First-principles data

Within PET-MAD-S 1.6 (machine-learned potential), tetragonal Ba₂O(100) surface (P4/nmm) (7.6 Å thick film) is found to have a surface energy σ of 0.29 J m-2. Within rev-vdW-DF2, tetragonal SrAuP(100) surface (I4₁md) (6.4 Å thick film) (remark: doubtful: it includes the strain energy of another functional's geometry) is found to have a surface energy σ of 1.07 J m-2. Within DFT (PBEsol), monoclinic CdHgZnS₃(100) surface (P2₁) (6.0 Å thick film) is found to have a surface energy σ of 0.36 J m-2. Within DFT (r2SCAN), tetragonal MoNi₂(001) surface (I4/mmm) (10.7 Å thick film) is found to have a surface energy σ of 2.37 J m-2. Within SG4, the (100) surface of BaSrSi (Pnma) (8.4 Å film) (remark: doubtful: it includes the strain energy of another functional's geometry) is found to have a surface energy σ of 0.58 J m-2. Ruddlesden–Popper NaLaTiO₄(100) surface (9.4 Å thick film) was studied in DFT (LDA) (remark: doubtful: it includes the strain energy of another functional's geometry), where its surface energy σ equals 1.06 J m-2. monoclinic In₂Al₃P₄Sb(010) surface (Cm) (6.1 Å thick film) was studied in DFT (r2SCAN), where its surface energy σ equals 0.81 J m-2. hexagonal Li₂Ba₂SbBi(112̄0) surface (P6̄m2) (7.4 Å thick film) was studied in PET-OMat-S (machine-learned potential), where its surface energy σ equals 0.58 J m-2. The (110) surface of Sc2ZnGa (Fm-3m) (9.3 Å film) was studied in WC (remark: doubtful: it includes the strain energy of another functional's geometry), where its surface energy σ equals 1.62 J m-2. cubic HfRhPdSn(110) surface (F4̄3m) (9.2 Å thick film) was studied in hybrid DFT (HSE06) (remark: doubtful: it includes the strain energy of another functional's geometry), where its surface energy σ equals 1.41 J m-2. Within DFT (PBEsol), orthorhombic Ti₅Co₆Zn(001) surface (Immm) (18.6 Å thick film) is found to have a surface energy σ of 2.27 J m-2. tetragonal FePtCu₂(110) surface (P4mm) (5.7 Å thick film) was studied in DFT (LDA) (remark: doubtful: it includes the strain energy of another functional's geometry), where its surface energy σ equals 2.59 J m-2. tetragonal Ta₃WRu₂(101) surface (P4/mmm) (6.0 Å thick film) was studied in DFT (PBEsol), where its surface energy σ equals 3.41 J m-2. monoclinic AgHg₂InS₄(010) surface (Cm) (6.2 Å thick film) was studied in r2SCAN+D3(BJ)+SOC (remark: doubtful: it includes the strain energy of another functional's geometry), where its surface energy σ equals 0.38 J m-2. Within DFT (PBEsol), monoclinic RhAsP(001) surface (P2₁/c) (8.2 Å thick film) is found to have a surface energy σ of 1.34 J m-2. Within N12, trigonal RaCa₂Sb₂(112̄0) surface (P3̄m1) (10.3 Å thick film) is found to have a surface energy σ of 0.52 J m-2.